Computed values

| crystal | space group | case | method | remark | result |
|---|---|---|---|---|---|
| ZnSiBi2 | P3m1 | on the lattice of ZnSiSb2 | GGA-PBE | - | average nearest-neighbor distance 2.623 Å; mean Bi-site bond distance (CN = 4) 2.657 Å |
| NbCs2F6 | No. 164 | - | GGA-PBEsol | doubtful | average nearest-neighbor distance 2.230 Å; mean Nb-site bond distance (CN = 6) 1.982 Å |
| Al3InMg2O8 | No. 8 | -2.4% (100) biaxial strain, out-of-plane dimension fixed | GGA-PBEsol | - | average nearest-neighbor distance 1.882 Å; shortest center-to-vertex distance in the Al coordination polyhedron 1.784 Å; maximum first-shell Al–neighbour separation r_max 2.003 Å |
| Sn4Pt | No. 68 | +3% axial strain along [001] at fixed cross-section | r²SCAN | - | average nearest-neighbor distance 2.810 Å; shortest center-to-vertex distance in the Sn coordination polyhedron 2.810 Å; maximum first-shell Sn–neighbour separation r_max 2.850 Å |
| Ge2PBr | - | 2D form, in-plane εxx = εyy = -1% | GGA-PBEsol | - | average nearest-neighbor distance 2.479 Å; out-of-plane distance between the outermost atoms 8.524 Å; shortest center-to-vertex distance in the Br coordination polyhedron 2.656 Å; maximum first-shell Br–neighbour separation r_max 2.656 Å |
| CrCsP2Se7 | No. 5 | +1% axial strain along [100] at fixed cross-section | GGA-PBE | - | average nearest-neighbor distance 2.399 Å; shortest center-to-vertex distance in the Cr coordination polyhedron 2.543 Å; maximum first-shell Cr–neighbour separation r_max 2.564 Å |
| Mn3O4 | I41/amd | +2% biaxial strain in the (100) plane, other dimensions held | GGA-PBEsol | not the ground state | average nearest-neighbor distance 1.952 Å; shortest center-to-vertex distance in the O coordination polyhedron 1.935 Å; maximum first-shell O–neighbour separation r_max 2.037 Å |
| P-AuBr | - | +2.4% (001) biaxial strain, out-of-plane dimension fixed | PBE+D3(BJ) | - | average nearest-neighbor distance 2.477 Å; shortest center-to-vertex distance in the Br coordination polyhedron 2.477 Å; maximum first-shell Br–neighbour separation r_max 2.477 Å |
| In2AlSb3 | I-4m2 | on the lattice of In2GaSb3 | GGA-PBEsol | - | average nearest-neighbor distance 2.747 Å; mean Al-site bond distance (CN = 4) 2.693 Å |
| SnGe3S2Se2 | No. 6 | +2.4% axial strain along [010] at fixed cross-section | rev-vdW-DF2 | - | average nearest-neighbor distance 2.517 Å; shortest center-to-vertex distance in the Ge coordination polyhedron 2.403 Å; maximum first-shell Ge–neighbour separation r_max 2.633 Å |
| SnSb2Te4 | - | 2D form, in-plane εxx = εyy = +1% | GGA-PBEsol | - | average nearest-neighbor distance 3.042 Å; out-of-plane distance between the outermost atoms 10.89 Å; shortest center-to-vertex distance in the Sb coordination polyhedron 2.984 Å; maximum first-shell Sb–neighbour separation r_max 3.160 Å |
| Ti2PbCaO6 | No. 25 | cell parameters taken from SrPbTi2O6 | GGA-PBE | - | average nearest-neighbor distance 1.979 Å; mean Ca-site bond distance (CN = 8) 2.552 Å |
| MnP-type NiGe | - | +1.5% (001) biaxial strain, out-of-plane dimension fixed | GGA-PBE | - | average nearest-neighbor distance 2.370 Å; shortest center-to-vertex distance in the Ge coordination polyhedron 2.370 Å; maximum first-shell Ge–neighbour separation r_max 2.538 Å |
| CuRh | No. 187 | +2% (0001) biaxial strain, out-of-plane dimension fixed | GGA-PBEsol | - | average nearest-neighbor distance 2.632 Å; shortest center-to-vertex distance in the Rh coordination polyhedron 2.632 Å; maximum first-shell Rh–neighbour separation r_max 2.676 Å |
| LaKTe2 | No. 166 | -3% axial strain along [1-100] at fixed cross-section | GGA-PBEsol | - | average nearest-neighbor distance 3.230 Å; shortest center-to-vertex distance in the K coordination polyhedron 3.418 Å; maximum first-shell K–neighbour separation r_max 3.485 Å |
| double perovskite WCaBa2O6 | No. 225 | +1.6% (001) biaxial strain, out-of-plane dimension fixed | GGA-PBEsol | - | average nearest-neighbor distance 2.181 Å; shortest center-to-vertex distance in the Ca coordination polyhedron 2.266 Å; maximum first-shell Ca–neighbour separation r_max 2.318 Å |
| In2Zn2Na | No. 139 | cell parameters taken from NaZn2Al2 | DFT-LDA | - | average nearest-neighbor distance 2.669 Å; mean In-site bond distance (CN = 5) 2.579 Å |
| NiPtV | No. 44 | +2% axial strain along [100] at fixed cross-section | GGA-PBEsol | - | average nearest-neighbor distance 2.585 Å; shortest center-to-vertex distance in the V coordination polyhedron 2.579 Å; maximum first-shell V–neighbour separation r_max 2.710 Å |
| LiGa3 | No. 221 | cell parameters taken from Ga3Ge | GGA-PBE | - | average nearest-neighbor distance 3.005 Å; mean Li-site bond distance (CN = 12) 3.005 Å |
| CrVCl6 | - | 2D form, uniaxially strained in-plane by +0.5%, normal to a shortest lattice vector | GGA-PBEsol | doubtful: the cells may differ in a second way, such as a distortion that only some of them made, so their differences needn't come from the stated change | average nearest-neighbor distance 2.327 Å; out-of-plane distance between the outermost atoms 2.693 Å; shortest center-to-vertex distance in the Cl coordination polyhedron 2.323 Å; maximum first-shell Cl–neighbour separation r_max 2.366 Å; in-plane lateral strain 0.216 % |
| RhIr3 | No. 12 | applied [100]–[010] shear of +2.25% | GGA-PBEsol | - | average nearest-neighbor distance 2.674 Å; shortest center-to-vertex distance in the Rh coordination polyhedron 2.689 Å; maximum first-shell Rh–neighbour separation r_max 2.737 Å |
| Ag3Co3Fe2 | No. 99 | +1.5% axial strain along [001] at fixed cross-section | GGA-PBEsol | - | average nearest-neighbor distance 2.515 Å; shortest center-to-vertex distance in the Co coordination polyhedron 2.402 Å; maximum first-shell Co–neighbour separation r_max 2.745 Å |
| Ti2ZrHfSi4 | No. 6 | +3% axial strain along [010] at fixed cross-section | GGA-PBEsol | - | average nearest-neighbor distance 2.556 Å; shortest center-to-vertex distance in the Si coordination polyhedron 2.459 Å; maximum first-shell Si–neighbour separation r_max 2.848 Å |
| Mo2VCsO8 | No. 164 | applied [11-20]–[0001] shear of +4.5% | GGA-PBEsol | - | average nearest-neighbor distance 1.887 Å; shortest center-to-vertex distance in the V coordination polyhedron 1.936 Å; maximum first-shell V–neighbour separation r_max 1.958 Å |
| ZrVS2Se2 | - | 2D form | GGA-PBEsol | - | average nearest-neighbor distance 2.444 Å; out-of-plane distance between the outermost atoms 3.114 Å; lattice parameter along the a axis 3.466 Å; b lattice parameter 6.011 Å; mean Zr-site bond distance (CN = 6) 2.583 Å |
| PbBi2Se4 | - | sheet, +3% uniaxial strain in its plane, at right angles to a shortest lattice vector | r²SCAN | - | average nearest-neighbor distance 2.946 Å; out-of-plane distance between the outermost atoms 10.48 Å; shortest center-to-vertex distance in the Pb coordination polyhedron 3.063 Å; maximum first-shell Pb–neighbour separation r_max 3.080 Å; in-plane lateral strain -0.731 % |
| TiPbO3 | No. 221 | cell parameters taken from PbZrO3 | GGA-PBEsol | - | average nearest-neighbor distance 2.242 Å; mean Ti-site bond distance (CN = 6) 2.070 Å |
| ZnAl2GeO6 | P-3m1 | on the lattice of ZnAl2SnO6 | PBE+D3(BJ) | - | average nearest-neighbor distance 1.880 Å; mean Ge-site bond distance (CN = 6) 2.016 Å |
| WMoSe4 | Pmmn | +1% biaxial strain in the (010) plane, other dimensions held | PBE+D3(BJ) | - | average nearest-neighbor distance 2.538 Å; shortest center-to-vertex distance in the Mo coordination polyhedron 2.537 Å; maximum first-shell Mo–neighbour separation r_max 2.541 Å |
| CdI2-type FeBr2 | No. 164 | +2% axial strain along [11-20] at fixed cross-section | rev-vdW-DF2 | - | average nearest-neighbor distance 2.598 Å; shortest center-to-vertex distance in the Fe coordination polyhedron 2.598 Å; maximum first-shell Fe–neighbour separation r_max 2.619 Å |
| Sn2CGe | No. 156 | +2% axial strain along [0001] at fixed cross-section | GGA-PBE | - | average nearest-neighbor distance 2.365 Å; shortest center-to-vertex distance in the Ge coordination polyhedron 2.589 Å; maximum first-shell Ge–neighbour separation r_max 2.737 Å |
| In2Zr3La3C2 | No. 115 | cell parameters taken from Sr3Zr3In2C2 | r²SCAN | - | average nearest-neighbor distance 2.607 Å; mean La-site bond distance (CN = 2) 2.572 Å |